DFT results

formula, method, result
"Al in a void of the film (site 2, with 1 Mo and 5 Si as neighbours) at a contact of amorphous Mo0.33Si0.67 on Si, sample 3", a tunnelling model on HSE06 with spin–orbit coupling, log₁₀(ρc in Ω·cm²) -8.96
"Cu Σ9(221) grain boundary with S at interstitial site 1, C at interstitial site 3, a vacancy at the loose site and substitutional S at the tight site", "r2SCAN (on a learned potential's structure)", specific resistance 1.890 fΩ m²